Calculated properties

When Sr2MgBi2 (space group Cmc21) is calculated with r2SCAN+D3(BJ) (remark: doubtful: it includes the strain energy of another functional's geometry), the E_f is -0.96 eV/atom.
When GaAsO4 (space group Cmmm) is calculated with GGA-PBEsol, the directionally averaged hole effective mass (harmonic mean) is 1.303 m_0, the Hill shear modulus is 112.1 GPa, the Young's modulus (Voigt–Reuss–Hill average) is 283.6 GPa, the Voigt-Reuss-Hill Poisson ratio ν_VRH is 0.265 and the speed of sound (longitudinal, polycrystalline) is 7.652 km/s.
We ran r2SCAN+D3(BJ)-ATM on WZr₄TiN₆ (tungsten zirconium titanium nitride) (space group No. 99) and found that its E_f is -1.61 eV/atom.
We ran HSE06 hybrid DFT on intermetallic ScZrRuIr (space group No. 216) and found that its Voigt-Reuss-Hill Poisson ratio ν_VRH is 0.273, its speed of sound (longitudinal, polycrystalline) is 5.581 km/s, its transverse sound velocity vt of the polycrystalline aggregate is 3.121 km/s and its elastic Debye temperature θD is 403.3 K.
We ran r2SCAN+rVV10 on intermetallic PdAuNiSn₂ (space group No. 156) and found that its E_f is -0.23 eV/atom.
We ran GGA-PBEsol on BaZn₂AgSi (barium zinc silver silicide) (space group No. 107) and found that its elastic stiffness c33 is 90.80 GPa, its elastic stiffness c44 is 39.15 GPa, its intraband plasma frequency ωp (isotropic average) is 5.040 eV, its Drude ħω_p (ab-plane component) is 5.014 eV, its unscreened plasma frequency along c is 5.090 eV and its ρ0λ averaged over transport directions is 14.29 10⁻¹⁶ Ω m².
We ran TPSS on In3GaP2Sb2 (space group R3m) and found that its electronic DOS in a window of about ±0.2 eV centered on the Fermi energy is 0.032 states/eV per atom.
We ran rVV10 on SrCaCl₄ (strontium calcium chloride) (space group No. 123) (remark: doubtful: the cell and its end members may not have kept one structure) and found that its formation energy referenced to the Fm-3m phases of SrCl₂ and CaCl₂ is 6.928 meV atom⁻¹.
We ran r2SCAN meta-GGA on Rb₂ThSnS₄ (rubidium thorium tin sulfide) (space group No. 10) and found that its atomic volume is 29.8 Å³ per atom.
When In3AlNSb3 (space group Cm) is calculated with HSE06 hybrid DFT, the electronic DOS in a window of about ±0.2 eV centered on the Fermi energy is 0.271 states/eV per atom.
When BeCuAgSnTe₄ (space group No. 82) is calculated with HSE06 hybrid DFT, the directionally averaged hole effective mass (harmonic mean) is 0.230 m_0 and the formation energy referenced to the I-4 phases of BeCu₂SnTe₄ and BeAg₂SnTe₄ is 4.053 meV atom⁻¹.
We ran GGA-PBEsol on Be₂GeSiP₄ (space group No. 82) and found that its directionally averaged hole effective mass (harmonic mean) is 0.270 m_0, its Hill shear modulus is 67.76 GPa, its Young's modulus (Voigt–Reuss–Hill average) is 163.8 GPa, its elastic stiffness c11 is 160.6 GPa and its elastic stiffness c12 is 59.71 GPa.